First-principles data

Crystal, Symmetry, System, Functional, Result
PbHg₂ZnTe₄, P-4m2, -, MS-B86bl, cell volume per atom 36.6 Å3/atom
ScTlSe₂, P6₃/mmc, at the lattice parameters of YTlSe₂, MN15-L, calculated min. direct gap 1.877 eV
PdRu7Si4, I-42m, -, PET-OMat-S (machine-learned potential), G_H 39.84 GPa; Hill-averaged Young's modulus 112.4 GPa; elastic constant C11 318.8 GPa; elastic constant C12 157.1 GPa; elastic constant C13 154.2 GPa; elastic constant C33 321.9 GPa
MgYScPt₂, I-4m2, (001) in-plane biaxial strain of +0.5%, DFT-HSE06, cell volume per atom 20.9 Å3/atom